First-principles data

| formula | case | functional | result |
|---|---|---|---|
| gaseous InFI2 | name: fluorodiiodoindium | ωB97M-V//ωB97X-D3(BJ) | iodine 5p content of the orbital vacated by vertical electron removal 98 %; RMS radius of the orbital vacated by vertical ionization 1.9 Å |
| gaseous BF2I | name: difluoroiodoborane | ωB97M-V//ωB97X-D3(BJ) | iodine 5p content of the orbital vacated by vertical electron removal 95 %; RMS radius of the orbital vacated by vertical ionization 1.5 Å |
| gaseous TaO2I | name: iododioxotantalum | ωB97M-V//ωB97X-D3(BJ) | iodine 5p content of the orbital vacated by vertical electron removal 89 %; oxygen 2p content of the orbital vacated by vertical electron removal 10 %; RMS radius of the orbital vacated by vertical ionization 1.7 Å |
| gaseous GeH2I2 | name: diiodogermane | ωB97M-V//ωB97X-D3(BJ) | iodine 5p content of the orbital vacated by vertical electron removal 99 %; RMS radius of the orbital vacated by vertical ionization 2.5 Å |